Simulation summary

amorphous In-Ga-Zn oxide (In:Ga:Zn = 3:1:2), nearest metal to an H on metal at an O vacancy holding two H (charge +2) by LAK on r2SCAN geometries (remark: such values missed their lab check, which had only other elements; a learned potential made the glass; some sites include a lasting rearrangement of the glass) => mean absolute ¹¹⁵In NQCC (C_Q) for 4 sites occupied by In 176 MHz, min. absolute ¹¹⁵In QCC (C_Q, 4 In sites) 154 MHz, upper end of the range of ¹¹⁵In C_Q magnitudes at 4 indium sites 209 MHz, standard deviation (1σ) of the magnitude of the ¹¹⁵In quadrupolar coupling constant C_Q over 4 In sites 26 MHz